MACE-MPA-0 (machine-learned potential) run on Mn₃CoNi₄Al₈ (I4/mmm, #139) finished: G_VRH = 70.51 GPa, Hill-averaged Young's modulus = 180.3 GPa, highest Γ-point phonon frequency of the simulation cell = 333.3 cm-1, MnNiAl₂–CoNiAl₂ mixing energy (P4/mmm endmembers as reference) = 17.95 meV per atom, Poisson's ratio (Hill) = 0.278, speed of sound (longitudinal, polycrystalline) = 6.348 km s⁻¹
MACE-MPA-0 (machine-learned potential) run on WPd₂Ag (P4/mmm, #123) finished: G_VRH = 62.50 GPa, Hill-averaged Young's modulus = 165.8 GPa, C11 = 286.1 GPa, C12 = 100.8 GPa, C13 = 115.0 GPa, C33 = 208.4 GPa
SevenNet-l3i5 (machine-learned potential) run on NiBiTe (P3m1, #156) finished: G_VRH = 10.60 GPa, Hill-averaged Young's modulus = 29.31 GPa, C11 = 68.58 GPa, C12 = 34.91 GPa, C13 = 33.59 GPa, C33 = 45.19 GPa
rVV10 run on Ga₄TeS₃ (Cm, #8) finished: G_VRH = 16.26 GPa, Hill-averaged Young's modulus = 41.39 GPa, Poisson's ratio (Hill) = 0.273